{"compound": "hexagonal NbPdSi", "space_group": "P63/mmc", "method": "SevenNet-0 (machine-learned potential)", "shear modulus (Hill average) [GPa]": 55.24, "Young's modulus (Hill average) [GPa]": 151.5, "elastic constant C11 [GPa]": 313.4, "elastic constant C12 [GPa]": 207.6, "elastic constant C13 [GPa]": 147.7, "elastic constant C33 [GPa]": 208.0}
{"compound": "tetragonal Hf3NbN4", "space_group": "I4/mmm", "method": "r2SCAN+SOC", "density of states within about 0.2 eV of the Fermi level [states/eV per atom]": 0.365}